Compound & Space group & Functional & Result \\
\hline
AlCu3Ba4 & Pmm2 & DFT (r2SCAN) & shortest Cu–Cu distance 2.46 Å; minimum Cu–Al interatomic distance 2.49 Å; minimum Ba–Cu interatomic distance 3.24 Å \\
RhInMgO4 & P4_122 & r2SCAN + spin-orbit coupling & spin splitting ΔE_VB 8 meV; spin-splitting parameter α of the valence band 0.07 eV Å; SOC-induced conduction-band spin splitting 0.00 meV \\
Ag3K3As2 & R-3m & r2SCAN+rVV10 & average Bader volume per K atom 22.2 Å^3; average Bader volume per Ag atom 25.2 Å^3; average Bader volume per As atom 36.3 Å^3 \\
CmHPo & P-6m2 & DFT (r2SCAN) & effective mass of electrons in the (001) plane 0.45 mₑ; electron effective mass along c 1.1 mₑ \\
Ra5TeS4 & C2/m & r2SCAN+rVV10 & hull distance 26 meV/atom; E_coh per atom 4.52 eV per atom; mass density 6.09 g/cm3; energy of formation including the spin-orbit interaction -2.203 eV per atom \\
Ga2Ag6Sr & P4/mmm & DFT (r2SCAN) & Ag 4d electron count per atom (filled states) 9.8; Ag 4d-band center vs. E_F (occupied states) -4.88 eV; Ga 4s electron count per atom (filled states) 1.4; Ga 4s-band center vs. E_F (occupied states) -6.60 eV; Ga 4p electron count per atom (filled states) 2.7; Ga 4p-band center vs. E_F (occupied states) -2.46 eV \\
ZrNiAs2 & P4/nmm & DFT (r2SCAN) & C11 221 GPa; C12 90.9 GPa; C13 105 GPa; C33 200 GPa; C44 69.1 GPa; C66 74.3 GPa \\
GaIn2Rh3 & Cmmm & DFT (r2SCAN) & ⟨ε_2^inter⟩ (800–2500 nm) 20 \\